Simulation summary

Calculations on Zn₃HgSe₂Te₂ (space group Pmm2, #25) with PBEsol yield a Debye characteristic temperature from elastic data of 206.6 K.
With PBE, we obtain for titanium orthosilicate (space group Cmmm, #65) ((010) in-plane biaxial strain of +1.6%) a ΔE vs. the undeformed cell of 9.909 meV/atom and an average in-plane stress (σ_xx + σ_yy)/2 (tensile > 0) of 10.72 GPa.
With PBE, we obtain for potassium trifluorostannate(II) (space group Pm3̄m, #221) a bulk elastic modulus of 41 GPa.
Experiment gives MnS2 (pyrite, Pa-3) an ordered moment of 5 μB (for Mn). Calculations on manganese disulphide (space group Pnnm, #58) with LDA (remark: not the ground state) yield a largest atomic spin magnetic moment of 0.789 μ_B.
With PBE, we obtain for MgHgSeTe (space group R3m, #160) a VRH shear modulus G of 12.28 GPa, an E_VRH of 33.13 GPa, an elastic tensor component C11 of 61.13 GPa, an elastic tensor component C12 of 29.29 GPa and an elastic tensor component C13 of 23.66 GPa.
With GFN1-xTB (tight binding), we obtain for Mo₃WS₄Se₄ (space group P3m1, #156) (+2.4% (0001) biaxial strain, out-of-plane dimension fixed) (remark: doubtful: it relaxed to a cell whose proportions differ from the given one's by over 8%) a ΔE vs. the undeformed cell of 11.82 meV/atom and an average in-plane stress (σ_xx + σ_yy)/2 (tensile > 0) of 4.072 GPa.
Calculations on Ni₂PdPtGe₄ (space group Pm, #6) with PBEsol yield a volume per atom of 14.7 Å3/atom.
With LDA, we obtain for CoZrHfP (space group Pm, #6) a theoretical band gap of 0.00 eV.
Calculations on FeV₃Mg₂O₈ (space group C2/m, #12) with PBE+U yield a theoretical E_CBM − E_VBM over the mesh k-points only (may exceed the true E_g, taken as 0 if below 0.1 eV) of 1.57 eV.
Calculations on AlGaAsP₃ (space group P3m1, #156) with PBEsol yield a ΔH_f of -0.14 eV/atom.
Calculations on trichromium silicide (space group Fm3̄m, #225) with PBE (remark: doubtful) yield a magnetic moment of 0.46 μB per atom.
With r2SCAN, we obtain for ordered Ta₀.₂Nb₀.₈N (space group Amm2, #38) ((001) in-plane biaxial strain of -1.6%) a unit-cell edge length a of 2.833 Å, a unit-cell parameter b of 2.903 Å, a c of 25.80 Å, a density ρ of 9.744 g/cm^3, a nearest-neighbor distance averaged over all atoms of 2.204 Å and a d_min(N–first shell) of 2.199 Å.
Calculations on LiLaIn6 (space group P4/mmm) (+1% uniaxial strain along [110]) with MACE-MPA-0 (machine-learned potential) yield a volume per atom of 25.6 Å3/atom.
With PBE, we obtain for Ge2Si (space group Imm2) a theoretical band gap of 0.46 eV.
Calculations on In₂Pb₂O₅ (space group Ima2, #46) with SevenNet-l3i5 (machine-learned potential) yield a VRH shear modulus G of 26.05 GPa, an E_VRH of 69.08 GPa, a ν_VRH of 0.326, a speed of sound (longitudinal, polycrystalline) of 3.565 km s⁻¹, an isotropic aggregate V_S of 1.812 km s⁻¹ and a Debye characteristic temperature from elastic data of 235.9 K.
With r2SCAN, we obtain for NaTiV2O6 (space group Cm) a largest atomic spin magnetic moment of 1.514 μ_B.
With SevenNet-l3i5 (machine-learned potential), we obtain for tin(II) sulfide (space group Pnma, #62) (uniaxial strain ∥ [001]: -1%) (remark: without LO-TO splitting) a highest optical phonon frequency at Γ of 263 1/cm.
With PET-MAD-S 1.6 (machine-learned potential), we obtain for HfZrW2Mo2 (space group Imm2) a lowest zone-center optical phonon frequency (negative if imaginary) of 125.8 1/cm.
With PET-OMat-S (machine-learned potential), we obtain for TiSiC₂ (space group P3m1, #156) a ΔH_f of -0.16 eV/atom.
With r2SCAN+D3(BJ), we obtain for ScSbSe2Te (space group R3m) a bulk elastic modulus of 39 GPa.
Calculations on SnPb2O6 (space group C2/m) with PBEsol yield a volume per atom of 12.8 Å3/atom.
With SevenNet-l3i5 (machine-learned potential), we obtain for Zr₁₀AlSi₆Sn (space group P3̄1m, #162) an elastic tensor component C44 of 39.74 GPa, a ν_VRH of 0.340, a speed of sound (longitudinal, polycrystalline) of 5.498 km s⁻¹, an isotropic aggregate V_S of 2.709 km s⁻¹ and a Debye characteristic temperature from elastic data of 339.7 K.
Calculations on CdCaS₂O₈ (space group Amm2, #38) (uniaxial strain ∥ [100]: +1.2%) with SevenNet-0 (machine-learned potential) yield a volume per atom of 13.1 Å3/atom.
Calculations on VCoNaF₆ (space group P321, #150) with r2SCAN yield a largest atomic spin magnetic moment of 2.780 μ_B.